Computed values

PBEsol run on AlBAs2 (R3m) finished: mean electron mass = 0.32 m_e
r2SCAN run on AlBN2 (P-4m2), +1% biaxial strain in the (110) plane finished: mean electron mass = 0.40 m_e
PBE+D3 run on sphalerite (zinc sulfide), under uniaxial strain of +2% in the [110] direction, other dimensions fixed finished: mean electron mass = 0.17 m_e; vs expt.: unstrained ZnS (cubic, F-43m): electron mass 0.34 m_e
r2SCAN run on Ga2ScYN4 (P4mm) (remark: doubtful) finished: mean electron mass = 0.33 m_e
LDA run on zinc blende gallium phosphide, +0.5% biaxial strain parallel to (001) finished: mean electron mass = 0.33 m_e; vs expt.: unstrained GaP (zincblende, F-43m): electron mass 0.35 m_e (X minimum)
mBJ run on zinc-blende InP (F-43m), +2.4% uniaxial strain along [111], other dimensions held finished: mean electron mass = 0.11 m_e; vs expt.: unstrained InP (zincblende, F-43m): electron mass 0.078 m_e
revTPSS run on ZnMgSe2 (P3m1), (0001) biaxial strain, ε∥ = -1.5%, ε⊥ = 0 finished: mean electron mass = 0.15 m_e
r2SCAN run on Pb3CaSe4 (Pm-3m) finished: mean electron mass = 0.14 m_e